Relaxed structures from a DFT study of the reaction Co(acac)3* → Co(CH3C(O)CHC(CH2)O)(acac)2* + H* on Co/Si-terminated CoSi(100) precovered with 14.1 Si per nm²

They can include metastable forms and reference structures, such as a clean host or a free molecule. Learned potentials proposed many of the starting structures, and made any amorphous part.

A slab (Co64Si86), relaxed in rev-vdW-DF2 with the first 64 atoms held:
150
Lattice="12.4992 0 0 0 12.4992 0 0 0 30" pbc="T T F"
Co 0 2.219 6
Co 6.25 2.219 6
Co 3.125 5.344 6
Co 9.374 5.344 6
Co 0 8.469 6
Co 6.25 8.469 6
Co 3.125 11.594 6
Co 9.374 11.594 6
Si 0.983 0 6.055
Si 7.232 0 6.055
Si 4.107 3.125 6.055
Si 10.357 3.125 6.055
Si 0.983 6.25 6.055
Si 7.232 6.25 6.055
Si 4.107 9.374 6.055
Si 10.357 9.374 6.055
Si 4.687 0.58 6.874
Si 10.937 0.58 6.874
Co 2.468 1.562 6.929
Co 8.718 1.562 6.929
Si 1.562 3.704 6.874
Si 7.812 3.704 6.874
Co 5.593 4.687 6.929
Co 11.842 4.687 6.929
Si 4.687 6.829 6.874
Si 10.937 6.829 6.874
Co 2.468 7.812 6.929
Co 8.718 7.812 6.929
Si 1.562 9.954 6.874
Si 7.812 9.954 6.874
Co 5.593 10.937 6.929
Co 11.842 10.937 6.929
Co 4.687 2.468 8.21
Co 10.937 2.468 8.21
Co 1.562 5.593 8.21
Co 7.812 5.593 8.21
Co 4.687 8.718 8.21
Co 10.937 8.718 8.21
Co 1.562 11.842 8.21
Co 7.812 11.842 8.21
Si 0.58 1.562 8.264
Si 6.829 1.562 8.264
Si 3.704 4.687 8.264
Si 9.954 4.687 8.264
Si 0.58 7.812 8.264
Si 6.829 7.812 8.264
Si 3.704 10.937 8.264
Si 9.954 10.937 8.264
Co 5.344 0 9.139
Co 11.594 0 9.139
Si 3.125 0.983 9.084
Si 9.374 0.983 9.084
Co 2.219 3.125 9.139
Co 8.469 3.125 9.139
Si 0 4.107 9.084
Si 6.25 4.107 9.084
Co 5.344 6.25 9.139
Co 11.594 6.25 9.139
Si 3.125 7.232 9.084
Si 9.374 7.232 9.084
Co 2.219 9.374 9.139
Co 8.469 9.374 9.139
Si 0 10.357 9.084
Si 6.25 10.357 9.084
Co 0.014 2.223 10.421
Co 6.256 2.218 10.41
Co 3.11 5.332 10.437
Co 9.387 5.346 10.439
Co 0.018 8.463 10.422
Co 6.248 8.465 10.412
Co 3.1 11.573 10.409
Co 9.392 11.602 10.437
Si 7.249 0.007 10.489
Si 4.102 3.129 10.472
Si 10.365 3.152 10.49
Si 0.965 6.233 10.514
Si 7.248 6.243 10.488
Si 4.102 9.359 10.47
Si 10.374 9.397 10.48
Si 0.966 12.49 10.507
Si 4.692 0.573 11.256
Si 10.947 0.576 11.31
Co 2.468 1.523 11.343
Co 8.706 1.578 11.334
Si 1.576 3.671 11.318
Si 7.809 3.739 11.28
Co 5.595 4.694 11.322
Si 4.69 6.819 11.271
Si 10.948 6.815 11.319
Co 8.725 7.825 11.314
Si 1.548 9.939 11.31
Si 7.838 9.995 11.254
Co 5.616 10.935 11.298
Co 11.84 4.693 11.425
Co 2.457 7.801 11.355
Co 11.841 10.953 11.405
Co 4.695 2.44 12.575
Co 10.962 2.447 12.587
Co 4.694 8.667 12.621
Co 10.964 8.713 12.584
Si 3.677 10.94 12.609
Si 6.812 1.573 12.743
Co 1.531 5.516 12.706
Co 7.857 5.631 12.713
Si 6.836 7.83 12.671
Co 1.538 11.781 12.708
Co 7.871 11.879 12.72
Si 0.594 1.578 12.756
Si 3.711 4.684 12.752
Si 0.582 7.849 12.774
Si 9.999 4.694 12.895
Si 10.006 10.949 12.869
Si 3.102 7.076 13.447
Co 8.411 9.381 13.447
Si 6.312 10.239 13.381
Si 3.222 0.833 13.496
Si 9.387 1.025 13.476
Co 8.381 3.143 13.475
Si 6.234 4.011 13.46
Si 9.379 7.267 13.482
Co 5.367 12.391 13.474
Co 2.324 2.997 13.57
Si 0.014 3.905 13.641
Co 5.367 6.246 13.561
Co 2.334 9.317 13.621
Si 12.463 10.203 13.641
Co 11.589 0.033 13.744
Co 11.556 6.301 13.733
Si 4.384 10.115 14.848
Si 4.293 3.351 14.93
Si 1.071 6.131 14.917
Si 1.164 12.448 14.927
Si 7.161 6.342 14.995
Si 6.948 0.121 15.165
Si 4.792 7.711 15.169
Si 8.405 10.735 15.224
Si 8.467 4.384 15.342
Si 10.802 1.285 15.611
Si 8.459 1.98 15.591
Si 10.766 7.519 15.62
Si 8.473 8.279 15.608
Si 1.61 10.134 15.638
Si 1.809 3.919 15.655
Si 10.692 5.198 15.696
Si 10.629 11.463 15.673
Si 4.577 12.412 15.722
Si 2.675 1.598 15.816
Si 2.431 7.899 15.752
Si 12.025 3.319 16.013
Si 11.894 9.558 16.067
